An O atom (bonded to 1 In, 1 Ga and 2 Zn; 3.50 Å from the defect) at interstitial H (charge -1; as a hydroxyl; nearest metals Ga at 2.4 Å, Ga at 2.5 Å, Zn at 2.8 Å, Ga at 2.9 Å and Ga at 3.1 Å) in amorphous InGaZnO4 was studied in DFT-r2SCAN (remark: such values missed their lab check; a learned potential made the glass; metals trap two of the electrons, and in HSE06 such forms are almost never as stable as charge +1), where its ¹⁷O quadrupole coupling C_Q (eQV_zz/h) equals -2.84 MHz and its EFG asymmetry parameter η equals 0.78.

Within DFT-r2SCAN, an O atom (bonded to 3 Ga; to 4 Ga without the defect; 2.93 Å from the defect) at an O vacancy (charge +2; the missing O was bonded to 3 Ga; nearest metals Ga at 2.4 Å, Ga at 2.4 Å, Ga at 3.0 Å, Ga at 3.2 Å and Ga at 3.5 Å) in am-Ga2O3 (remark: such values missed their lab check; a learned potential made the glass; includes a lasting rearrangement of the glass) is found to have a ¹⁷O quadrupole coupling C_Q (eQV_zz/h) of -3.67 MHz and an EFG asymmetry parameter η of 0.55.